Calculated properties

Calculations on the aqueous cleavage of the B-O bond of [B(OH)F2-OSiH3]⁻ (a cluster model of borosilicate glass) by F⁻ (3 further explicit waters, etchant at 1 mol/L, dissociative path) with ωB97M-V/SMD//B3LYP-D4 (remark: this method missed its lab check; continuum solvation is poor at so high a charge) yield a gas-phase electronic component of the free-energy barrier at 25 °C of 280.2 kJ/mol, a continuum solvation correction ΔΔG_solv to the free-energy barrier at 25 °C of -212.5 kJ/mol, a ΔZPVE term in ΔG‡ (25 °C) of 9.1 kJ/mol, a thermal enthalpy correction to ΔG‡ (excluding ZPE) at 25 °C of -1.8 kJ/mol and an entropy term (-TΔS) of the free energy barrier at 25 °C of 55.9 kJ/mol.